First-principles data

Ca2AuAl7 (P4mm) by PET-OMAD-S (machine-learned potential) -> lowest zone-center optical phonon frequency (negative if imaginary) 70.90 cm-1
Co3In2Ge (Cmmm) by HSE06 -> near-Fermi-level density of states (DOS, window half-width ≈ 0.2 eV) 0.384 states/eV per atom
YCo2Ag (P4/mmm) by LDA -> formation energy 0.11 eV atom⁻¹
NiCuAl2 (Fm-3m) by PET-OMat-S (machine-learned potential) -> G_Hill 56.26 GPa, Young's modulus (Voigt–Reuss–Hill average) 148.9 GPa, single-crystal elastic constant C11 170.3 GPa, single-crystal elastic constant C12 125.3 GPa, single-crystal elastic constant C44 102.0 GPa, VRH Poisson's ratio 0.323
CdSnSe2 (P4/mmm), lattice fixed to that of PbSnSe2 by GGA-PBEsol -> near-Fermi-level density of states (DOS, window half-width ≈ 0.2 eV) 0.201 states/eV per atom, mean Fermi velocity ⟨vF⟩ 6.811 10⁵ m/s
ordered Cs1.5K0.5Te (P-4m2) by r²SCAN -> hole eff. mass (directional harmonic avg.) 2.017 m₀
ordered ZnS0.5Te0.5 (P3m1), [11-20] axis strained uniaxially by +2% by revTPSS -> calculated Eg 0.48 eV [lab value: unstrained ZnS0.5Te0.5 (alloy): band gap 2.36 eV]
Mg2Cd2HgTe5 (Imm2), ε_biax = +1.6% in the (100) plane by r²SCAN -> first-shell Hg bond distance (max.) 2.873 Å, strain perpendicular to the (100) plane -1.378 %